Calculated properties

crystal	case	theory	remark	¹⁷O quadrupolar coupling constant C_Q [MHz]
amorphous In-Ga-Zn oxide (In:Ga:Zn = 1:3:2)	O atom (bonded to 1 In, 2 Ga and 1 Zn; 3.75 Å from the defect) at interstitial H (charge +1; as a hydroxyl; nearest metals Zn at 2.4 Å, Zn at 2.5 Å, Ga at 2.6 Å, Zn at 2.7 Å and In at 2.7 Å)	HSE06 on r2SCAN geometries	such values missed their lab check; a learned potential made the glass	-1.74